Cu11V6O26 [P-1] | r2SCAN+U | formation energy: -1.56 eV per atom